DFT results

- Ru₂HfGe (space group Fm-3m): r²SCAN+rVV10 magnetization M 0.00 μB/atom
- Na2Li2CaBi2 (space group R-3m): HSE06+D3 magnetization M 0.00 μB/atom
- ZrNb₃O₆ (space group P6₃22): r²SCAN magnetization M 0.00 μB/atom
- NaMgBrCl₂ (space group Pnma): r²SCAN magnetization M 0.00 μB/atom